r²SCAN on HSE06 geometries run on BN (F-43m), Co on B's site, charge +1, spin 1/2, about Cs symmetry, nucleus: Co with 4 N at 1.74 to 1.75 Å, part of the defect and with the most spin (remark: transition-metal guests' couplings missed their lab check; the orbital term is left out, and may be large; in a test radical the isotropic part was over 25% off the all-electron value) finished: isotropic ⁵⁹Co hyperfine coupling a = -70.0 MHz, axial ⁵⁹Co hyperfine coupling b (A∥ = a + 2b) = -117 MHz
HSE06 run on hafnon (HfO4Si), Co_Hf center, charge +1, spin 3, about C1 symmetry, nucleus: Co with 5 O at 1.93 to 2.13 Å, part of the defect and with the most spin (remark: transition-metal guests' couplings missed their lab check; a lower, rearranged state exists; the ground state is unsure; the orbital term is left out, and may be large) finished: isotropic ⁵⁹Co hyperfine coupling a = -117 MHz, axial ⁵⁹Co hyperfine coupling b (A∥ = a + 2b) = 29.5 MHz